harmonic transition-state theory on r²SCAN+rVV10//rev-vdW-DF2 run on dissociation of adsorbed SiH3SiH2SiH2 to adsorbed SiH3SiH2 and SiH2 on Si-terminated HfSi(210) (lattice constants b < c < a) (remark: the same calculation in rev-vdW-DF2 missed its lab check on barriers; an adsorbate has partly split; the saddle has no imaginary mode on a rigid slab) finished: log10(k1/s⁻¹), forward step, T = 200 °C = 10.7, log10(k1/s⁻¹), forward step, T = 300 °C = 11.1, log10(k1/s⁻¹), forward step, T = 400 °C = 11.4, 300 °C reverse rate constant per site at unit coverages, log10(k/s⁻¹) = 7.9